First-principles data

Within HSE, CsNaCrCl6 (P312) is found to have a maximum site-projected spin moment of 2.764 μ_B. Fe2Co3Ge (P-3m1) (uniaxially strained by -3% along [0001], zero transverse strain) was studied in rev-vdW-DF2, where its net magnetic moment μ equals 1.62 μB per atom. Within MACE-MPA-0 (machine-learned potential), Zr6RhNi (Pm-3) (remark: without LO-TO splitting) is found to have a top zone-centre optical mode of 164 cm⁻¹. Li3H3I2ClBr3 (Cm) (under biaxial strain of -0.5% in the (001) plane) was studied in GGA-PBEsol, where its E_strained − E_unstrained equals 0.090 meV/atom and its average in-plane stress (tensile positive) equals -0.121 GPa.